According to HSE06 hybrid DFT, LiSrSb [Pnma, orthorhombic] has a calculated Eg of 1.21 eV.

According to r2SCANh, Ba₃Mo₂O₇ [I4/mmm, tetragonal] has a calculated Eg of 1.13 eV.

At the HSE06 hybrid DFT level, Ca₆PbO₈ [Fm3̄m, cubic] shows a calculated Eg of 3.35 eV.

According to HSE06 hybrid DFT, Cd₃BeSe₄ [I4̄2m, tetragonal] has a calculated Eg of 2.03 eV.

According to r2SCAN+rVV10, MnFeAl [P-3m1] (no spin) has a calculated Eg of 0.00 eV.

At the HSE06 hybrid DFT level, BaSn3S4 [Pm] shows a calculated Eg of 1.27 eV.

At the HSE06 hybrid DFT level, CdAsP [Pna2₁, orthorhombic] shows a calculated Eg of 1.97 eV.

At the HSE06+D3 level, MgSb4Te7 [P-3m1] shows a calculated Eg of 0.34 eV.

According to DD-r2SCANH with spin-orbit coupling, Ge₄TeS₃ [P1̄, triclinic] has a calculated Eg of 1.38 eV.

At the r2SCAN+rVV10 level, K₂TiSi₃O₉ [R3, rhombohedral] shows a calculated Eg of 3.99 eV.

At the HSE06 hybrid DFT level, CsCuTe₃ [C2/c, monoclinic] shows a calculated Eg of 0.88 eV.

According to DD-r2SCANH with spin-orbit coupling, ZnBeO2 [I-42d] has a calculated Eg of 6.01 eV.

According to r2SCANh, Sr6ScGa(BO3)6 [R-3] has a calculated Eg of 6.44 eV.

According to an optimally tuned hybrid with spin-orbit coupling, Sr₄HfO₆ [R3̄c, rhombohedral] has a calculated Eg of 6.20 eV.

As measured, CaGa2S4 (orthorhombic, Fddd) has a band gap of 4.2 eV. At the r2SCAN+rVV10 level, CaGa₂S₄ [Cccm, orthorhombic] shows a calculated Eg of 3.02 eV.

At the r2SCAN meta-GGA level, SmAgIn₂ [P4/mmm, tetragonal] (remark: 4f levels left out) shows a calculated Eg of 0.00 eV.